With spin-polarised G₀W₀@HSE06, we obtain for Fe2GeO4 (Fd-3m) an energy of the lowest unoccupied d state relative to the CBM (G0W0 on HSE06) of 1.33 eV.
With r2SCAN+rVV10, we obtain for the (10-13) surface of CaAuSb (P63/mmc) a surface energy per unit area of 0.80 J m⁻².